Simulation summary

Task: estimate the r²SCAN result for ordered In0.5Al0.5F2 (space group #15).
Answer: shear modulus of elasticity 21 GPa and modulus of elasticity in tension 55 GPa